Computed values

With PBE, we obtain for the (10$\bar{1}$0) surface plane of lonsdaleite (C) (space group No. 194) (slab thickness 4.4 Å, H-passivated) a surface energy relative to the bulk and H2 molecules of -0.734 J/m².